{"formula": "Bi2MnTe4", "sg": "R-3m", "xc": "r²SCAN+rVV10", "density [g/cm³]": 7.30, "energy above competing phases [meV/atom]": 12, "cohesive energy [eV/atom]": 2.99}
{"formula": "rock-salt zirconium nitride", "sg": "Fm-3m, #225", "xc": "r2SCAN", "phonon-limited resistivity at 300 K [μΩ cm]": 14.2, "expt.": "resistivity 13.6 μΩ cm (cubic (A1))"}
{"formula": "Fe3Ni(221)", "sg": "Pm-3n, #223", "xc": "r2SCAN", "surface energy [J/m2]": 2.39}
{"formula": "tungstenite (tungsten disulfide)", "sg": "P6_3/mmc, #194", "xc": "r²SCAN+rVV10", "density [g/cm³]": 7.58, "energy above competing phases [meV/atom]": -916, "cohesive energy [eV/atom]": 5.77, "expt.": "density 7.5 g/cm³ (tungstenite, hexagonal, 283 K), cohesive energy 5.71 eV per atom (heats of formation)"}
{"formula": "BiCs2LiO3(110)", "sg": "P2_13, #198", "xc": "r2SCAN", "ionization energy [eV]": 3.90}
{"formula": "gallium monochloride", "sg": "Fm-3m, #225", "xc": "HSE06", "complexity factor of the holes in HSE06": 3.8, "hole mass in HSE06, in the lightest direction [mₑ]": 0.37, "hole mass in HSE06, in the heaviest direction [mₑ]": 0.37}
{"formula": "CaP2Si7Zn", "sg": "P2_1/m, #11", "xc": "HSE06", "computed least direct gap [eV]": 0.41, "density [g/cm³]": 2.73}
{"formula": "TaPtAl", "sg": "P63/mmc", "xc": "Boltzmann equation in r²SCAN", "remark": "without scattering by electrons; metallic, and in good metals electrons carry most of the heat; the lattice part leaves out scattering by electrons, so may be too high", "ratio of the best direction's lattice thermal conductivity to the worst's at 300 K by the Boltzmann equation in r2SCAN": 1.15, "lattice thermal conductivity in its worst direction at 300 K by the Boltzmann equation in r2SCAN [W/(m K)]": 9.24, "mean lattice thermal conductivity in r2SCAN at 300 K [W/(m K)]": 9.7}
{"formula": "BBeGaO4", "sg": "R3, #146", "xc": "r2SCAN", "density [g/cm³]": 4.09, "energy above competing phases [meV/atom]": 16, "cohesive energy [eV/atom]": 5.96}
{"formula": "CsYFeS3", "sg": "Cmcm", "xc": "r²SCAN+rVV10", "energy of formation [eV/atom]": -1.64}
{"formula": "FeNb2OsSb2(101)", "sg": "P-4m2, #115", "case": "spin polarisation off", "xc": "r2SCAN", "remark": "may be polar", "surface energy [J/m2]": 1.97}
{"formula": "F2Mo3O7", "sg": "Cmcm, #63", "xc": "r2SCAN", "least plasma energy over polarisations [eV]": 1.21, "ratio of the second-greatest to the greatest of the three principal plasma energies": 0.86, "share of sunlight that a flat surface absorbs [%]": 51, "transmittance of daylight through a film 200 nm thick [%]": 4, "plasmonic quality −ε1/ε2 at 555 nm": 0.00, "reflectance at 555 nm [%]": 22}
{"formula": "AlFe5S8", "sg": "F-43m, #216", "xc": "r2SCAN", "computed band gap [eV]": 0.00}
{"formula": "Ni2SiO4", "sg": "Fd-3m", "case": "temperature: 300", "xc": "r²SCAN+U+rVV10", "remark": "without scattering by spins", "lattice thermal conductivity in its best direction at 300 K by the Boltzmann equation in r2SCAN+U [W/(m K)]": 30.89, "mean lattice thermal conductivity with one isotope of each element at 300 K by the Boltzmann equation in r2SCAN+U [W/(m K)]": 31.74, "lattice thermal conductivity along a at 300 K by the Boltzmann equation in r2SCAN+U [W/(m K)]": 30.89, "lattice thermal conductivity along b at 300 K by the Boltzmann equation in r2SCAN+U [W/(m K)]": 30.89, "lattice thermal conductivity along c at 300 K by the Boltzmann equation in r2SCAN+U [W/(m K)]": 30.89}
{"formula": "Mg4HgS5", "sg": "I4/m", "xc": "r2SCAN", "energy of formation [eV/atom]": -1.32}
{"formula": "HReV2", "sg": "I-4m2, #119", "xc": "r2SCAN", "net moment [μB/atom]": 0.00}
{"formula": "Ga24N26O4Zn7", "sg": "Imm2, #44", "xc": "r2SCAN", "volume [Å³/atom]": 12.8}
{"formula": "cubic STO", "xc": "r²SCAN with the gap of HSE06, with independent particles", "film's extinction coefficient k at 248 nm": 0.80, "film's refractive index n at 248 nm": 2.85}
{"formula": "BrCaCl4Na", "sg": "Pnma, #62", "xc": "HSEsol, of the electrons alone, at long wavelengths", "birefringence": 0.495, "refractive index": 1.672}
{"formula": "CMg2N4Sn", "sg": "P-3m1, #164", "xc": "DD-r²SCANH with spin-orbit coupling", "excess of the least direct gap over the band gap by DD-r2SCANH [eV]": 0.02}
{"formula": "InNi2Ti2", "sg": "P4/mbm, #127", "xc": "r2SCAN", "volume [Å³/atom]": 14.7}
{"formula": "Bi6O12Ta", "sg": "R-3, #148", "xc": "r²SCAN+rVV10", "energy of formation [eV/atom]": -1.64}
{"formula": "Ge2TeI2", "sg": "R-3m", "xc": "HSE06", "computed least direct gap [eV]": 1.71}
{"formula": "La2RhIrB2", "sg": "P21", "xc": "r2SCAN", "resistivity at 300 K of a square wire 8 nm wide in r2SCAN [μΩ cm]": 129.4}